{"compound": "alpha-GaN", "system": "vacancy–tin complex (V_Ga–Sn_Ga), charge-state-specific ground-state geometry", "method": "DFT-HSE06", "remark": "not checked against measurements", "lowest principal value of the elastic dipole (positive if it expands the crystal) (charge -1, Fermi level at the valence band top) [eV]": 8.3, "middle principal value of the elastic dipole (positive if it expands the crystal) (charge -1, Fermi level at the valence band top) [eV]": 10.1, "highest principal value of the elastic dipole (positive if it expands the crystal) (charge -1, Fermi level at the valence band top) [eV]": 12.6}
{"compound": "amorphous In-Ga oxide (In:Ga = 2:1)", "system": "O atom (bonded to 4 In; 2.24 Å from the defect) at interstitial H (charge +1; as a hydroxyl; nearest metals In at 2.5 Å, In at 2.5 Å, In at 2.6 Å, In at 2.9 Å and Ga at 3.0 Å)", "method": "DFT-r2SCAN", "remark": "such values missed their lab check; a learned potential made the glass", "quadrupole coupling C_Q of ¹⁷O [MHz]": -2.70, "field-gradient asymmetry η": 0.89}
{"compound": "amorphous HfO2 with 6.7 OH groups/nm²", "system": "F atom (bonded to C, and to Hf of the surface) of intact adsorbed CF2, θ = 0.84 nm⁻²", "method": "r2SCAN ΔSCF on r2SCAN+rVV10 geometries", "remark": "not checked against measurements; one small patch, and a learned potential made the glass; partly dissociated, with a bond stretched by over 18%; at best metastable, as a reacted form is lower; a bond of the surface opens", "core-level F 1s binding-energy shift (relative to F bonded to C in gaseous CF2) [eV]": -5.79, "initial-state part of the F 1s shift (relative to F bonded to C in gaseous CF2) [eV]": -3.02, "final-state (screening) part of the F 1s shift (relative to F bonded to C in gaseous CF2) [eV]": -2.77}
{"compound": "Ni(CO)4 adsorbed on the CH3-precovered (5.3 nm⁻²), Al/Ni-terminated NiAl(110) surface", "system": "A = 0.94 nm²", "method": "optB88-vdW//rev-vdW-DF2", "remark": "the same calculation in rev-vdW-DF2 missed its lab check on clean surfaces", "adsorption energy (negative if bound) [eV]": -1.65, "change in adsorption energy from the clean surface (positive if weaker) [eV]": 0.01}
{"compound": "cation-codoped polar orthorhombic ZrO2 containing Ge (6.25% of cation sites) and Ti (6.25% of cation sites)", "system": "fully relaxed Zr28Ge2Ti2O64 supercell, one special quasi-random structure", "method": "r2SCAN+rVV10", "remark": "the polar phase is strongly distorted", "mean Bader charge of Ge [e]": 2.53, "mean Bader charge of Zr [e]": 2.69, "mean Bader charge of Ti [e]": 2.36, "mean Bader charge of O [e]": -1.33}
{"compound": "hydroxylated α-Al2O3(0001), with 15.3 bridging OH per nm²", "system": "C atom (bonded to 3 H and C; one of 4 alike) of intact adsorbed Hf(OEt)4, coverage 0.73 per nm²", "method": "r2SCAN ΔSCF on r2SCAN+rVV10 geometries", "remark": "not checked against measurements", "initial-state part of the C 1s shift (relative to C bonded to 3 H and C in gaseous Hf(OEt)4) [eV]": 0.00}
{"compound": "monoclinic ZrO2", "space_group": "P21/c", "system": "scandium–niobium complex (Sc_Zr–Nb_Zr), charge 0, atom: Nb with 7 O at 1.88 to 2.31 Å, part of the defect", "method": "r2SCAN ΔSCF", "remark": "such values missed their lab check, which had only other elements", "core-level Nb 3d binding-energy shift (relative to Nb on Zr's site at charge +1) [eV]": -0.24, "initial-state part of the Nb 3d shift (relative to Nb on Zr's site at charge +1) [eV]": -0.27, "final-state (screening) part of the Nb 3d shift (relative to Nb on Zr's site at charge +1) [eV]": 0.03}
{"compound": "2H-WSe2 (P63/mmc) with Sb on 1% of the Se sites (3.2×10²⁰ cm⁻³)", "system": "bulk layered crystal, periodic array of neutral dopants, at the undoped r2SCAN+rVV10 lattice", "method": "r2SCAN on r2SCAN+rVV10 geometries", "remark": "the same calculation in HSE06 missed its lab check", "change from spin-orbit coupling in the optical effective mass (undoped host with as many holes in rigid bands) [%]": -13}
{"compound": "C", "space_group": "Fd-3m", "system": "yttrium at a substitutional site, charge +2, spin 3/2, about C3v symmetry, nucleus: C with 4 C at 1.52 to 1.54 Å, 3.62 Å from the atom with the most spin, mean of 3 alike", "method": "DFT-HSE06", "remark": "the ground state is unsure", "isotropic ¹³C hyperfine coupling a [MHz]": 4.13, "axial ¹³C hyperfine coupling b (A∥ = a + 2b) [MHz]": 0.76, "net spin on the atom (in its Voronoi cell) [electrons]": 0.015, "net s spin on the atom (in its PAW sphere) [electrons]": 0.002, "net p spin on the atom (in its PAW sphere) [electrons]": 0.010}
{"compound": "amorphous In-Ga-Zn oxide (In:Ga:Zn = 1:3:6)", "system": "O atom (bonded to 1 Ga and 2 Zn at 1.80 to 1.92 Å), defect-free, quenched sample 6", "method": "HSE06 on r2SCAN geometries", "remark": "such values missed their lab check; a learned potential made the glass", "quadrupole coupling C_Q of ¹⁷O [MHz]": 5.34}
{"compound": "shorted MIM capacitor with a wurtzite Zn0.67Mg0.33O(0001) dielectric and Pd(111) electrodes", "system": "8 cation layers thick, ordered alloy with zigzag minority-cation chains, fcc Pd strained to match the film, abrupt interfaces, single domain, layers numbered from the interface the polarization points away from", "method": "r2SCAN+rVV10", "remark": "not checked against measurements", "density of states at the Fermi level in cation plane 7 [per eV per cation]": 0.0082, "density of states at the Fermi level in cation plane 8 [per eV per cation]": 0.033}
{"compound": "interstitial oxygen near the interface between amorphous Al2O3 and the underlying amorphous InGaZnO4", "system": "host a-InGaZnO4, depth from interface 1: 4.4 Å, bonded neighbors: 2 O at q = +2, 2 Ga and 1 Zn at q = -2", "method": "HISS", "remark": "one site in one model; shallow levels aren't counted; includes a wider rearrangement of the stack; the defect moves or rebonds away from this site; its depth differs with its charge", "stable charge with the Fermi level at the VBM of amorphous InGaZnO4 [e]": 2, "stable charge with the Fermi level at the CBM of amorphous InGaZnO4 [e]": -2}
{"compound": "rutile TiO2", "space_group": "P42/mnm", "system": "Ir on Ti's site, net spin 2 μB at charge +1 and 1 μB at charge 0", "method": "DD-r2SCAN", "remark": "depends on the cell's size; such values missed their lab check", "vertical emission energy if radiative (electron capture at charge +1) [eV]": 1.19, "vertical photoionization energy (electron release from charge 0) [eV]": 2.57}
{"compound": "Rh atom dissolved interstitially in amorphous GeO2", "system": "q = 0, ensemble mean over amorphous models, lowest-energy site in each", "method": "PBEsol on r2SCAN geometries", "remark": "not checked against measurements; a learned potential made the glass", "solution energy (against bulk Rh) [eV]": 2.55, "solution energy (against a free Rh atom) [eV]": -4.12}
{"compound": "MnCl2(10-14) surface", "system": "reaction Mn(C2H5)* + Cl* + C2H6(g) → Mn(C2H5)2* + HCl(g) at a top Mn atom (originally bonded to 5 Cl), cell area 1.58 nm²", "method": "HSE06-D3(BJ)//r2SCAN+rVV10", "remark": "not checked against measurements; a state may be metastable", "reaction energy of the ligand's uptake [eV]": 2.70}
{"compound": "Mg at the Mo/β-Si3N4 coincidence phase boundary, (110) plane of Mo against (0001) plane of β-Si3N4", "system": "1 solute per 1.05 nm², 15:2 surface unit cell match, twist angle 19.5°, Si3N4 strain 3.6% and 1.5%", "method": "DFT-r2SCAN", "remark": "this method missed its lab check; an idealized interface, with no sites tried inside the Si3N4; the fracture surfaces are metastable; the parted face has a broken bond, near which the guest sits; includes a transfer of charge that parted faces wouldn't have", "Rice-Wang change in the work of separation per solute atom (negative if embrittling) (solute on the Si3N4 fracture surface) [eV]": -2.67, "change in the work of separation per area (solute on the Si3N4 fracture surface) [J/m²]": -0.41}